Computed values

aminated monoclinic HfO2(001), with 3.8 bridging NH2 and 3.8 bridging OH per nm², band of the bend of OH bonded to two Hf (the higher in wavenumber of 2 such; 3 modes per cell) at the reacting site before the step N-H* + MoO2Cl2 → N-MoO2Cl* + HCl, 1.1 nm² cell by r²SCAN+rVV10 (remark: not checked against measurements) -> infrared intensity per cell for polarization perpendicular to the surface 1.1 km/mol
α-cristobalite SiO₂(101) with a single-silanol density of 4.9 nm⁻², band of the umbrella of CH3 bonded to Al (3 modes per cell) at the reacting site after the step O-SiMe3* + [AlMe2(OiPr)]2 → O-Al2Me3(OiPr)2* + SiMe4 (earlier: SiMe3(NMe2) binds at O-H and loses NMe2 as HNMe2), 1.6 nm² cell by rev-vdW-DF2 (remark: not checked against measurements; the product may have lower forms) -> infrared intensity per cell for polarization perpendicular to the surface 53 km/mol
β-Si₃N₄(0001) surface terminated with 6.0 NH₂ and 6.0 NH per nm², band of the symmetric N-H stretch of NH2 bonded to Hf and Si (one mode per cell) at the reacting site after the step N-Hf(NH2)(NMe2)2* + NH3 → N-Hf(NH2)2(NMe2)* + HNMe2 (earlier: Hf(NMe2)4 binds at N-H and loses NMe2 as HNMe2, then NH3 replaces the grafted group's NMe2 with NH2, releasing HNMe2), 1.5 nm² cell by PBEsol (remark: not checked against measurements; another conformer than in r2SCAN+rVV10; the product may have lower forms) -> infrared intensity per cell for polarization perpendicular to the surface 0.2 km/mol
adsorbate-free Si(001)-(2x1), band of the antisymmetric C-H stretch of CH3 bonded to Si (2 modes per cell) at the reacting site after the step SiH3CH3(g) → SiH2CH3* + H* (at neighbouring atoms of two dimers in one row (bare Si and bare Ge)), 2.4 nm² cell by PBEsol (remark: not checked against measurements; the product may have lower forms) -> infrared intensity per cell for polarization perpendicular to the surface 0.1 km/mol